{"compound": "vacuum-separated HfO2 (112) slab containing 10 cation planes and constructed from the tetragonal structure (space group P42/nmc)", "system": "indexed on a 3.6 × 3.6 × 5.2 Å cell, bare", "method": "r²SCAN+rVV10", "remark": "not checked against measurements; it may have no barrier to the lower form; only metastable", "surface stress f along the 5.04 Å cell axis (f > 0 for tension) [N/m]": -3.36, "surface stress in the in-plane direction orthogonal to the 5.04 Å edge of the surface cell (positive values tensile) [N/m]": 3.41, "magnitude of the shear component of the surface stress along the 5.04 Å axis [N/m]": 1.31}